First-principles data

monoclinic HfO2 (space group P21/c), S migration by the vacancy mechanism, path: the lowest for long-range travel within one plane, on O's site, paired with a vacancy of O, charge +2 by DFT (PBEsol) (remark: a rival form or path lies close; not checked against measurements) -> ΔP_min, lowest principal value of the transition-state elastic dipole tensor less the orientational average of the ground-state one (P > 0 for expansion) -1.5 eV, intermediate principal value of the saddle-point elastic dipole tensor relative to the orientation-averaged ground state (positive = expansive) 3.9 eV, ΔP_max, largest principal elastic dipole of the transition state after subtracting the orientation-averaged ground-state dipole (positive for dilatation of the crystal) 11.5 eV
alpha-Al2O3 (space group R-3c), As migration by the interstitial mechanism, path: the lowest for long-range travel, charge -1 by r2SCAN meta-GGA (remark: not checked against measurements) -> ΔP_min, lowest principal value of the transition-state elastic dipole tensor less the orientational average of the ground-state one (P > 0 for expansion) 0.1 eV, intermediate principal value of the saddle-point elastic dipole tensor relative to the orientation-averaged ground state (positive = expansive) 5.6 eV, ΔP_max, largest principal elastic dipole of the transition state after subtracting the orientation-averaged ground-state dipole (positive for dilatation of the crystal) 23.9 eV
diamond cubic Si (space group Fd-3m), interstitial Hf (Hf_i) diffusion, path: the lowest for long-range travel, charge 0 by r2SCAN meta-GGA (remark: a change of spin could lower the barrier; this method missed its lab check) -> ΔP_min, lowest principal value of the transition-state elastic dipole tensor less the orientational average of the ground-state one (P > 0 for expansion) -3.2 eV, intermediate principal value of the saddle-point elastic dipole tensor relative to the orientation-averaged ground state (positive = expansive) 6.1 eV, ΔP_max, largest principal elastic dipole of the transition state after subtracting the orientation-averaged ground-state dipole (positive for dilatation of the crystal) 16.7 eV
low quartz (SiO2), interstitial Mg (Mg_i) diffusion, path: the lowest for long-range travel along one line, charge +2 by DFT (PBEsol) (remark: not checked against measurements) -> ΔP_min, lowest principal value of the transition-state elastic dipole tensor less the orientational average of the ground-state one (P > 0 for expansion) -2.0 eV, intermediate principal value of the saddle-point elastic dipole tensor relative to the orientation-averaged ground state (positive = expansive) 1.1 eV, ΔP_max, largest principal elastic dipole of the transition state after subtracting the orientation-averaged ground-state dipole (positive for dilatation of the crystal) 2.0 eV
C54 TiSi2, interstitial N (N_i) diffusion, path: the lowest for long-range travel along one line by DFT (PBEsol) (remark: a rival form or path lies close; not checked against measurements) -> ΔP_min, lowest principal value of the transition-state elastic dipole tensor less the orientational average of the ground-state one (P > 0 for expansion) -6.0 eV, intermediate principal value of the saddle-point elastic dipole tensor relative to the orientation-averaged ground state (positive = expansive) -1.5 eV, ΔP_max, largest principal elastic dipole of the transition state after subtracting the orientation-averaged ground-state dipole (positive for dilatation of the crystal) 4.5 eV
sinoite (Si2N2O), interstitial In (In_i) diffusion, path: the lowest for long-range travel along one line, charge +1 by HSE06 hybrid DFT (remark: not checked against measurements) -> ΔP_min, lowest principal value of the transition-state elastic dipole tensor less the orientational average of the ground-state one (P > 0 for expansion) -4.8 eV, intermediate principal value of the saddle-point elastic dipole tensor relative to the orientation-averaged ground state (positive = expansive) 0.0 eV, ΔP_max, largest principal elastic dipole of the transition state after subtracting the orientation-averaged ground-state dipole (positive for dilatation of the crystal) 8.4 eV
4H-SiC (space group P63mc), Ge migration by the interstitial mechanism, path: the lowest for long-range travel within one plane, charge +2 by DD-r²SCAN (remark: a rival form or path lies close; not checked against measurements) -> ΔP_min, lowest principal value of the transition-state elastic dipole tensor less the orientational average of the ground-state one (P > 0 for expansion) -3.5 eV, intermediate principal value of the saddle-point elastic dipole tensor relative to the orientation-averaged ground state (positive = expansive) 0.0 eV, ΔP_max, largest principal elastic dipole of the transition state after subtracting the orientation-averaged ground-state dipole (positive for dilatation of the crystal) 11.1 eV
MgO (space group Fm-3m), Ti migration by the vacancy mechanism, path: the lowest for long-range travel, on Mg's site, paired with a vacancy of Mg, charge 0 by HSE06 hybrid DFT (remark: not checked against measurements) -> ΔP_min, lowest principal value of the transition-state elastic dipole tensor less the orientational average of the ground-state one (P > 0 for expansion) 2.2 eV, intermediate principal value of the saddle-point elastic dipole tensor relative to the orientation-averaged ground state (positive = expansive) 6.8 eV, ΔP_max, largest principal elastic dipole of the transition state after subtracting the orientation-averaged ground-state dipole (positive for dilatation of the crystal) 18.0 eV